crystal & symmetry & case & theory & remark & result & experiment \\
\hline
PbGe3 (lead germanide) & P-4m2 & (111)-oriented surface & DFT (r2SCAN) & - & surface energy σ 0.66 J m-2 & - \\
La4InSb2 & I-42d & - & r2SCAN+rVV10, from the optical spectrum & - & Drude plasma frequency 1.46 eV & - \\
Cu2BeGeTe4 & I-4 & - & DFT (r2SCAN) & - & κL along a at 300 K (BTE, r2SCAN) 12.02 W m⁻¹ K⁻¹; r2SCAN lattice thermal conductivity κL in the b direction at 300 K from the phonon Boltzmann equation 12.02 W m⁻¹ K⁻¹; phonon thermal conductivity along the c axis at 300 K from r2SCAN Boltzmann transport calculations 10.91 W m⁻¹ K⁻¹; r2SCAN BTE mean free path Λ50 at 50% thermal conductivity accumulation at 300 K 161.2 nm; κL (avg., isotopically pure, 300 K, r2SCAN-BTE) 11.99 W m⁻¹ K⁻¹; proportion of heat-carrying phonon scattering due to four-phonon interactions in an r2SCAN BTE calculation at 300 K 12.7 % & - \\
NaZn2InTe4 (sodium zinc indium telluride) & I-42m & - & r2SCAN+rVV10 & - & bulk modulus B 38 GPa & - \\
Ga3AlP4 & I-42m & - & DFT (r2SCAN) & - & computed band gap 1.89 eV & - \\
C & Fd-3m & - & DFT (r2SCAN) & - & lattice contribution to the thermal conductivity at 300 K, maximized over direction (Boltzmann equation, r2SCAN functional) 2320.69 W m⁻¹ K⁻¹ & - \\
AsS2Sb2 & C2/m & - & r2SCAN+rVV10 & - & mass density 5.18 g cm⁻³; energy relative to competing phases -9 meV atom⁻¹; E_coh per atom 3.19 eV per atom & density = 5.21 g/cm³ (pääkkönenite, calculated from X-ray cell) \\
TmAgW2O8 (thulium silver tungsten oxide) & C2/m & - & hybrid DFT (HSE06) & 4f levels left out & computed minimum direct band gap 4.51 eV & - \\
Ca3WO6 & P21/c & - & DFT (r2SCAN) & - & bulk modulus B 131 GPa & - \\
SrPd4Si2 (strontium palladium silicide) & Cmmm & - & DFT (r2SCAN) & - & mass density 7.75 g cm⁻³; energy relative to competing phases 86 meV atom⁻¹; E_coh per atom 4.60 eV per atom; N(EF) 0.52 per eV per atom & - \\
Cs3O (cesium oxide) & P63/mcm & (11-21)-oriented surface & r2SCAN+rVV10 & - & surface energy σ 0.13 J m-2 & - \\
MnOSbSm(101) & P4/nmm & - & DFT (r2SCAN) & - & surface energy σ 0.94 J m-2 & - \\
Hf-Rh compound Hf3Rh & I-42m & - & DFT-PBEsol & - & total magnetic moment per atom 0.00 μB per atom & - \\
Ba4Sn2Bi5 & P2/m & - & DFT (r2SCAN) & - & width of the hyperbolic energy window 0.00 eV; C* value in CIELAB colour space 2; L* 75; red–green coordinate a* -1; CIE b* 2; lowest of the three principal plasma energies 2.27 eV & - \\
BaGeO6Te & P312 & - & DFT (r2SCAN) & - & electronic dielectric permittivity εel (r2SCAN meta-GGA) 3.24 & - \\
Ge7O16Ti & Immm & - & hybrid DFT (HSE06) & - & static dielectric constant ε0 16.9 & - \\